Calculated properties

DFT (PBEsol) gives SnGeSeTe (space group Pmmm, No. 47) (under 2 GPa pressure) an atomic volume of 25 Å3/atom.